DFT results

With sX-LDA, we obtain for the (110) cubic LiI surface (film 4.2 angstroms in thickness) an ionization potential (IP) of 6.73 eV. Experiment gives LiI (Fm-3m) an ionisation energy of 7.3 eV (photoemission threshold). Calculations on the (100) Cl5 Cs2 Nb1 Se1 surface (I4mm) (film 3.6 angstroms in thickness) with PBEsol yield an ionization potential (IP) of 6.12 eV. Calculations on the (10-10) surface of NaLuO2 (R-3m) (3.8 Å film) with r2SCAN+rVV10 yield an ionization potential (IP) of 3.40 eV. With HSE06, we obtain for the (001) surface of RbInPo (Cmcm) (5.5 Å film) an ionization potential (IP) of 3.66 eV. With HSE06, we obtain for the (110) surface of In2TeS (Pmn21) (6.3 Å film) an ionization potential (IP) of 5.49 eV. With HSE06, we obtain for the (001) Ge1 Si1 Sn2 surface (P21/m) (14.0-Å-thick slab passivated with hydrogen) an ionization potential (IP) of 4.78 eV. With PBEsol, we obtain for the (010) Nd1 O2 surface (C2/m) (film 4.0 angstroms in thickness) an ionization potential (IP) of 3.05 eV. Calculations on the (010) Al1 Ge1 P1 Sr2 surface (P21/m) (film 8.5 angstroms in thickness) with LDA yield an ionization potential (IP) of 2.60 eV. With rSCAN, we obtain for the (11-20) Ga1 N2 Y1 surface (P3m1) (film 5.3 angstroms in thickness) an ionization potential (IP) of 3.95 eV. With r2SCAN+D3(BJ), we obtain for a two-dimensional crystal of Bi2 Po2 S1 (R-3m) (N = 2 layers) an ionization potential (IP) of 4.95 eV. With r2SCAN, we obtain for the (110) Mn1 Sn4 Te5 surface (I4) (film 6.9 angstroms in thickness) (remark: not the ground state) an ionization potential (IP) of 4.45 eV. Calculations on the (110) surface of YSO (Cmce) (10.2 Å film) with LDA yield an ionization potential (IP) of 4.40 eV. Calculations on the (010) Al3 Ga1 N2 P2 surface (Cm) (film 3.5 angstroms in thickness) with MS-PBEl yield an ionization potential (IP) of 5.67 eV. With HSE06, we obtain for the (010) Pb3 Se1 Te2 surface (C2/c) (film 20.2 angstroms in thickness) an ionization potential (IP) of 4.88 eV. With PBEsol, we obtain for the (100) surface of Cd2HgTe3 (Pmn21) (9.2 Å film) an ionization potential (IP) of 5.14 eV. Calculations on the (11-20) Bi1 K1 Se2 surface (R3m) (film 8.4 angstroms in thickness) with PBEsol+D3(BJ) yield an ionization potential (IP) of 4.41 eV.